DFT results

Compound	System	Theory	Remark	Defect transition level (0/-1) above EV of ZnO [eV]
interstitial H near the interface of amorphous Al2O3 on ZnO(11-20)	5.5 Å from interface 1 on the ZnO side, binds 1 O when charged +1 and 3 Zn when charged -1	r²SCAN	one site in one model; a metastable level in HSE06; the same calculation in HSE06 missed its lab check	1.18